Simulation summary

Task: estimate the DFT (LDA) result for a neutral As-on-In antisite (site 1 of 2) in InGa2N2As in P3m1 (48-atom cell) (remark: doubtful).
Answer: total spin magnetic moment of the cell 0.001 μB

Q: What does WC give for the neutral thallium vacancy in F6NaRb2Tl in Fm-3m (40-atom host supercell) (remark: doubtful: the cell's symmetry or starting geometry may have kept it from a lower structure)?
A: The total spin magnetic moment of the cell is 3 μB and the maximum atom-resolved spin moment is 0.310 μB.